Simulation summary

We ran r²SCAN on the Ga knock-on in GaP (F-43m) (144-atom simulation box at 0 K, one trajectory at recoil energy 17.2 eV, 4 bonded P neighbours, knock-on along [-1 -0.72 0.65] at 11° to the direction towards one of them, P atom 2.3 Å forward along the recoil axis and 0.5 Å off it) (remark: not checked against measurements) and found that its maximum potential energy along the trajectory relative to the perfect crystal is 14.85 eV.
We ran r2SCAN molecular dynamics on the Se knock-on in WSe2 (2H, PKA with 3 W neighbours, 150 atoms, T = 0 K, r2SCAN+rVV10 lattice, direction [-1 0.04 0.96 0.42], 4° from the closest bond vector, passing 0.2 Å from the W atom 2.5 Å ahead, one run with E_PKA = 35.7 eV) and found that its PE at 60.85 fs, referenced to the perfect lattice is 12.16 eV, its PE at 94.2 fs, referenced to the perfect lattice is 22.04 eV, its PE at 138.57 fs, referenced to the perfect lattice is 26.77 eV, its PE at 208.58 fs, referenced to the perfect lattice is 25.55 eV, its PE at 309.62 fs, referenced to the perfect lattice is 22.41 eV and its PE at 465.83 fs, referenced to the perfect lattice is 21.49 eV.
We ran r2SCAN molecular dynamics on the Te knock-on in Sb2Te3 (tetradymite structure, 3-fold coordinated by Sb, 140-atom supercell at 0 K, r2SCAN+rVV10 lattice constants, recoil ~3° from [11-20] and 42° from a bond direction, impact parameter 0.2 Å with the Te atom 4.3 Å ahead, single trajectory at 8.29 eV recoil energy) and found that its PE at 77.48 fs, referenced to the perfect lattice is 4.40 eV, its PE at 120.87 fs, referenced to the perfect lattice is 5.20 eV, its PE at 180.87 fs, referenced to the perfect lattice is 5.90 eV, its PE at 263.37 fs, referenced to the perfect lattice is 5.95 eV and its PE at 390.87 fs, referenced to the perfect lattice is 5.52 eV.